Simulation summary

r²SCAN+rVV10 gives CdSnSbAs (I2$_1$2$_1$2$_1$) an elastic modulus c$_{44}$ of 29.7 GPa, an elastic modulus c$_{55}$ of 28.9 GPa and an elastic modulus c$_{66}$ of 29.9 GPa.
r²SCAN+U shifted to the HSE06 gap predicts that BiSnMoO$_6$ (P4$_2$nm) has a zero-frequency electronic refractive index of 2.46, a high-frequency dielectric constant of 6.06, a RI at 589 nm of 2.92, a long-wavelength Δn of 0.010, a Δn(589 nm) of 0.256 and an optical absorption edge at 1 μm⁻¹ (direct transitions only) of 1.95 eV.